MS0 run on ZrCd3 in Pm-3m finished: E_form = -0.17 eV per atom
DFT (PBEsol) run on PtCu5 in C2/m finished: average volume per atom = 12.1 Å³/atom
r2SCAN meta-GGA run on Sc2O3 (scandia) in Pbca, (100) in-plane biaxial strain of +2.4% finished: calculated smallest valence-to-conduction band gap at the same k-point = 4.454 eV; vs lab value: unstrained Sc2O3 (Ia-3): band gap = 6.0 eV (approximate)
DFT (PBEsol) run on HfZr2PdNi3Sb4 in Pm, (001) in-plane biaxial strain of +1.6% finished: average volume per atom = 19.2 Å³/atom
MS0 run on Cu2AgSb in P4/mmm finished: E_form = 0.08 eV per atom
HSE06 hybrid DFT run on KRuF2Cl2 in P4/mmm finished: max. atomic spin moment m_s = 0.904 μB
DFT (PBEsol) run on In2SnSTe2 in P3m1 finished: cell length a = 4.322 angstrom, c-axis lattice parameter = 10.13 angstrom, density ρ = 6.441 g cm⁻³, mean nearest-neighbour distance = 2.944 angstrom
PET-OMat-S (machine-learned potential) run on Sb2AsTe in R-3m finished: average volume per atom = 28.2 Å³/atom